Calculated properties

Crystal; Space group; System; Method; Remark; Result
Li2MgSnTe4; I-4; -; AM05; doubtful: it includes the strain energy of another functional's geometry; enthalpy of formation -0.61 eV per atom
AsTe; Fm-3m; -; r²SCAN+D3(BJ); -; calculated band gap 0.00 eV
Y4CNS2; P2/m; biaxially strained by +1.6% in the (001) plane; PET-MAD-S 1.6 (machine-learned potential); -; "strain energy per atom 6.389 meV atom⁻¹; average of the two in-plane principal stresses (tension taken as positive) 3.402 GPa"
gamma-MoC; P-6m2; -; DFT (r2SCAN); -; "mean density of states in a window of roughly ±0.2 eV centred on EF 0.196 states/eV per atom; ⟨vF⟩ 5.822 10⁵ m/s"
W2Co2NiRh; C2; biaxially strained by +1.6% in the (001) plane; DFT (r2SCAN); -; calculated band gap 0.00 eV
Sr3Pt; P6322; -; hybrid DFT (HSE06); -; mean atomic volume 43.0 Å³/atom
Th2NAsO; P1; -; HISS; -; calculated band gap 1.55 eV
BaNiCu2; R-3m; -; HISS; -; calculated band gap 0.00 eV
ordered Ba2SiN2BrI0.5Cl0.5; P1; -; hybrid DFT (HSE06); -; mean atomic volume 28.3 Å³/atom
V2MoAl; P42/mmc; -; MS1; -; enthalpy of formation -0.17 eV per atom
FeNi9Cu2; P4/mmm; -; SOGGA; -; "mean density of states in a window of roughly ±0.4 eV centred on EF 1.184 states/eV per atom; spin polarization P close to the Fermi level -51.63 %; maximum local spin moment 2.756 Bohr magnetons"
C14H16N2O6; P-1; at a pressure of 8 GPa; HSE06+D3(BJ); -; calculated band gap 2.20 eV